{"formula": "clean (10-10) surface of ruthenium", "case": "reaction MoO2Cl2 → MoO2Cl* + Cl*, 0.92 nm² cell, gas at 10 Pa", "xc": "transition-state theory on r2SCAN+rVV10", "remark": "this method missed its lab check on sticking probabilities; no saddle was found; r2SCAN+rVV10's magnetism here may be an artefact; the path is probably at a poor site; the product can fall back, so it assumes a further step that takes 1 s", "base-10 logarithm of the per-site net rate in s⁻¹ at 150 °C, assuming no competing reactions": -3.6, "base-10 logarithm of the per-site net rate in s⁻¹ at 250 °C, assuming no competing reactions": -2.9, "base-10 logarithm of the per-site net rate in s⁻¹ at 350 °C, assuming no competing reactions": -2.4, "base-10 logarithm of the per-site net rate in s⁻¹ at 450 °C, assuming no competing reactions": -2.0}